Calculated properties

We ran DFT-PBEsol on monoclinic Zr5RuN5 (space group C2/m, no. 12) and found that its calculated band gap is 0.0 eV.

We ran SOGGA on rhombohedral Sc2SbBi (space group R-3m, no. 166) and found that its energy of formation is -0.8 eV/atom.

When trigonal BaSbAsO6 (space group P312, no. 149) is calculated with evGW0@r²SCAN, the calculated band gap is 5.9 eV.

We ran rSCAN on tetragonal Pt5W (space group P4/mmm, no. 123) (external pressure of 4 GPa) and found that its density of states within about 0.2 eV of the Fermi level is 1.133 states/eV per atom.

When orthorhombic CrTiHf2N4 (space group Pmm2, no. 25) (biaxially strained by +0.8% in the (100) plane) is calculated with DFT-PBEsol, the longest distance from N to its first shell of neighbours is 2.253 Å and the strain normal to the (100) plane is -0.473 %.

When triclinic ordered ScHf0.5Zr1.5Al3 (space group P1, no. 1) is calculated with N12, the calculated band gap is 0.0 eV.

When orthorhombic TiHf2SiO8 (space group Cmm2, no. 35) ((001) biaxial strain, ε_∥ = -3%, ε_⊥ = 0) is calculated with DFT-PBEsol (remark: without LO-TO splitting), the top optical phonon is 916 cm-1.

We ran DFT (LDA) on cubic SnRhTiLi (space group F-43m, no. 216) and found that its mean electron mass is 0.87 m_e.